| Crystal | System | Method | Remark | Result |
|---|---|---|---|---|
| BOC(CH₃)(CHC(CH₃)(O))* on Ru(101̄1) | - | optB88-vdW//rev-vdW-DF2 | the same calculation in rev-vdW-DF2 missed its lab check | E_f (vs. BH₃(g), H₂O(g), CH₄(g), H₂(g)) 1.00 eV |
| oxygen vacancy (V_O) close to the interface between amorphous Al₂O₃ and amorphous InGaZn₄O₇ | 5.1 Å deep in a-Al₂O₃ from interface 2, bonded to 3 Al, for E_F at the valence band edge of a-InGaZn₄O₇ and O₂ molecules as the reservoir | r²SCAN | one site in one model; a lower structure may be missing; not checked against measurements | formation energy of the defect with charge q = +2 0.01 eV |
| amorphous In₂O₃ containing an H_i defect | mean over 20 sites with 2 In around the site, Fermi level at the conduction band minimum, against ½H2 | HSE06 | a learned potential made the glass; not checked against measurements | energy of formation at charge -1, taking only the hydride form for charge -1 1.52 eV |
| atomic H coadsorbed with 10.8 preadsorbed F atoms per nm² on Mo(321) | 1.11 nm² of surface per periodic cell | optB88-vdW//rev-vdW-DF2 | the same calculation in rev-vdW-DF2 missed its lab check on clean surfaces | formation energy relative to H₂(g) -0.21 eV; change in adsorption energy relative to the clean surface (positive = weaker binding) 0.55 eV |
| SiCl₃/Rh(211) adsorption system | - | optB88-vdW//rev-vdW-DF2 | the same calculation in rev-vdW-DF2 missed its lab check; some starts fell apart, so it may be short-lived | ΔE_f (vs. HCl(g), SiH₄(g), H₂(g)) -4.55 eV |
| fluorine substituting for oxygen in amorphous InGaZnO₄ with a low density of 4.75 g/cm³ | site: O, original coordination: 3 In (2.11, 2.14, 2.26 Å), Fermi level: CBM, reference states: ½F₂ and ½O₂ | HISS | a learned potential made the glass; not checked against measurements; one site in one model | formation energy at charge +1 -1.03 eV; formation energy at charge -1 -0.46 eV |
| CH₃N(CH₃)CH₂CHN(CH₂)CH₃ on the Al/Co-terminated (110) surface of CoAl | - | r2SCAN+rVV10//rev-vdW-DF2 | the same calculation in rev-vdW-DF2 missed its lab check; the slab's lower magnetic state isn't used | ΔE_f (vs. CH₄(g), NH₃(g), H₂(g)) 5.47 eV |
| O at an interstitial site in amorphous In-Ga-Zn oxide (In:Ga:Zn = 1:1:4 at. ratio) | at a site where it rests at charge 0 as a peroxide ion, with O bonded to Ga at 1.87 Å, Zn at 2.01 Å, and O bonded to In at 2.10 Å, Ga at 2.16 Å, Fermi level at the conduction band minimum, against ½O2 | r²SCAN | a learned potential made the glass; not checked against measurements, and a related check on crystals missed; one site in one model; includes a lasting rearrangement of the glass | formation energy at charge -2 -1.78 eV |